crystal & case & functional & result \\
\hline
aqueous-phase [Ca(C$_{6}$H$_{6}$O$_{7}$)(H$_{2}$O)$_{5}$] & dodecahedral, singlet, ligand bound by 1 alcohol OH and 2 carboxyl O, protonated at carboxyl O and coordinated alcohol O; ligand, in any protonation state: citrate & B3LYP-D4/C-PCM with 12 explicit outer waters & mean bond length from Ca to the ligand's carboxyl O 2.415 Å; mean bond length from Ca to the ligand's alcohol OH 2.540 Å; mean bond length from Ca to water 2.506 Å; number of hydrogen bonds donated to the outer waters 9; number of hydrogen bonds accepted from the outer waters 9 \\
aqueous-phase [Ca(C$_{2}$H$_{4}$NO$_{2}$)(OH)(H$_{2}$O)$_{5}$] & capped trigonal prismatic, singlet, ligand bound by 1 carboxyl O; ligand, in any protonation state: glycinate & B3LYP-D4/C-PCM with 12 explicit outer waters & mean bond length from Ca to the ligand's carboxyl O 2.463 Å; mean bond length from Ca to hydroxide 2.360 Å; mean bond length from Ca to water 2.482 Å; number of hydrogen bonds donated to the outer waters 8; number of hydrogen bonds accepted from the outer waters 8 \\